Simulation summary

[r2SCAN+rVV10] amorphous HfO2 with 6.7×10¹⁴ OH/cm², full inhibitor layer of 2,2,6,6-tetramethyl-3,5-heptanedione (enol) (bound by Hthd + OH* → C11H19O2* + H2O), grafting density 1.7 molecules/nm², 1.19 nm² simulation cell (remark: one patch of a glass that a learned potential made): largest gap diameter with the least tightly bound molecule missing = 5.1 Å, A_vdW/A_surface, with A_vdW the area covered by the molecules' van der Waals spheres = 0.89, maximum pinhole diameter = 1.5 Å, average layer height above the surface, taken at the molecules' uppermost atoms = 4.7 Å